RPBE-D3//r2SCAN+rVV10 predicts that β-Si3N4(0001) with 6.0 F and 6.0 NH per nm² and adsorbed Mo(CO)6 (undissociated, 0.67 molecules/nm²) (remark: not checked against measurements) has an adsorption energy (negative if bound) of -0.49 eV.